DFT results

When DyBeSi in P63/mmc is calculated with r²SCAN, the formation energy from the elements is -0.71 eV/atom.
We ran r²SCAN on the (100) surface plane of IrB3S3 in Cmc21 and found that its ionisation energy is 5.77 eV.
When pyrochlore In2Ge2O7 is calculated with r²SCAN, the magnetic moment is 0.00 Bohr magnetons per atom.
When MoAs in P-6m2 is calculated with r²SCAN, the average volume per atom is 16.1 Å³/atom.